We ran PBEsol on HSE06 geometries on a B(Al)-Sc(Al) pair in wurtzite AlN (charge -1, spin 1/2, about C1 symmetry, nucleus: Al with 4 N at 1.90 to 1.94 Å, 2.84 Å from the atom with the most spin) and found that its ²⁷Al CQ is -2.03 MHz and its site spin magnetisation (Voronoi-cell integration) is 0.099 electrons.

When the point defect Ir(i) in alpha-Al2O3 [R-3c] (charge -2, spin 1/2, about C1 symmetry, nucleus: Al with 6 O at 1.84 to 1.99 Å, 4.37 Å from the atom with the most spin) is calculated with DD-PBE0 on HSE06 geometries (remark: a lower, rearranged state exists), the ²⁷Al CQ is -4.83 MHz and the site spin magnetisation (Voronoi-cell integration) is 0.011 electrons.